{"compound": "rhombohedral Eu3US6", "space_group": "R-3", "system": "151Eu nuclear gamma resonance (NGR) spectrum", "method": "r²SCAN+rVV10", "europium isomer shift referenced to EuF3 [mm/s]": -7.4, "Eu quadrupole coupling constant [mm/s]": -8.91, "principal component of the electric field gradient at the europium site [×10²¹ V/m²]": -7.09, "(Vxx − Vyy)/Vzz at the Eu site": 0.06}
{"compound": "Sr2EuAmO6", "space_group": "P21/c", "system": "151Eu Mössbauer spectrum", "method": "r²SCAN", "europium isomer shift referenced to EuF3 [mm/s]": 2.2}
{"compound": "EuSn2I6", "space_group": "R-3m", "system": "151Eu Mössbauer spectrum", "method": "r²SCAN+rVV10", "europium isomer shift referenced to EuF3 [mm/s]": -13.0, "Eu quadrupole coupling constant [mm/s]": -0.45, "principal component of the electric field gradient at the europium site [×10²¹ V/m²]": -0.36, "(Vxx − Vyy)/Vzz at the Eu site": 0.00}
{"compound": "monoclinic Na3Eu(PO4)2", "space_group": "C2/m", "system": "151Eu nuclear gamma resonance (NGR) spectrum", "method": "r²SCAN", "europium isomer shift referenced to EuF3 [mm/s]": 0.4}
{"compound": "triclinic C9H14EuN3O10S3", "space_group": "P-1", "system": "151Eu nuclear gamma resonance (NGR) spectrum", "method": "r²SCAN+rVV10", "europium isomer shift referenced to EuF3 [mm/s]": 0.3}
{"compound": "rhombohedral CsEu(SeO4)2", "space_group": "R-3", "system": "151Eu nuclear gamma resonance (NGR) spectrum", "method": "r²SCAN", "europium isomer shift referenced to EuF3 [mm/s]": 1.3}
{"compound": "tetragonal Eu2AgGa7", "space_group": "P-4m2", "system": "151Eu nuclear gamma resonance (NGR) spectrum", "method": "r²SCAN", "europium isomer shift referenced to EuF3 [mm/s]": -10.5, "Eu quadrupole coupling constant [mm/s]": -4.84, "principal component of the electric field gradient at the europium site [×10²¹ V/m²]": -3.85, "(Vxx − Vyy)/Vzz at the Eu site": 0.93}
{"compound": "monoclinic SrEu(CN2)Br2", "space_group": "Cm", "system": "151Eu nuclear gamma resonance (NGR) spectrum", "method": "r²SCAN", "europium isomer shift referenced to EuF3 [mm/s]": -13.6, "Eu quadrupole coupling constant [mm/s]": 7.47, "principal component of the electric field gradient at the europium site [×10²¹ V/m²]": 5.94, "(Vxx − Vyy)/Vzz at the Eu site": 0.62}
{"compound": "tetragonal SrEuVO2Br2", "space_group": "I4mm", "system": "151Eu nuclear gamma resonance (NGR) spectrum", "method": "r²SCAN", "europium isomer shift referenced to EuF3 [mm/s]": -13.2, "Eu quadrupole coupling constant [mm/s]": 11.58, "principal component of the electric field gradient at the europium site [×10²¹ V/m²]": 9.21, "(Vxx − Vyy)/Vzz at the Eu site": 0.02}
{"compound": "pyrochlore ruthenate Eu2Ru2O7", "system": "151Eu nuclear gamma resonance (NGR) spectrum", "method": "r²SCAN", "europium isomer shift referenced to EuF3 [mm/s]": -1.6}
{"compound": "monoclinic Ca2EuTaO6", "space_group": "Pc", "system": "151Eu nuclear gamma resonance (NGR) spectrum", "method": "r²SCAN", "europium isomer shift referenced to EuF3 [mm/s]": 1.3}
{"compound": "hexagonal EuCo2Al9", "space_group": "P6/mmm", "system": "151Eu nuclear gamma resonance (NGR) spectrum", "method": "r²SCAN", "europium isomer shift referenced to EuF3 [mm/s]": -11.4, "Eu quadrupole coupling constant [mm/s]": -5.89, "principal component of the electric field gradient at the europium site [×10²¹ V/m²]": -4.68, "(Vxx − Vyy)/Vzz at the Eu site": 0.00}
{"compound": "tetragonal EuCo2P2", "space_group": "I4/mmm", "system": "151Eu nuclear gamma resonance (NGR) spectrum", "method": "r²SCAN", "europium isomer shift referenced to EuF3 [mm/s]": -8.8, "Eu quadrupole coupling constant [mm/s]": -4.52, "principal component of the electric field gradient at the europium site [×10²¹ V/m²]": -3.59, "(Vxx − Vyy)/Vzz at the Eu site": 0.00}
{"compound": "Fr2EuF4", "space_group": "I4/mmm", "system": "151Eu Mössbauer spectrum", "method": "r²SCAN", "europium isomer shift referenced to EuF3 [mm/s]": -13.1, "Eu quadrupole coupling constant [mm/s]": -3.20, "principal component of the electric field gradient at the europium site [×10²¹ V/m²]": -2.55, "(Vxx − Vyy)/Vzz at the Eu site": 0.00}
{"compound": "cubic K2EuIO6", "space_group": "Fm-3m", "system": "151Eu nuclear gamma resonance (NGR) spectrum", "method": "r²SCAN", "europium isomer shift referenced to EuF3 [mm/s]": 1.4}
{"compound": "scheelite europium vanadate", "system": "151Eu nuclear gamma resonance (NGR) spectrum", "method": "r²SCAN", "europium isomer shift referenced to EuF3 [mm/s]": 1.4}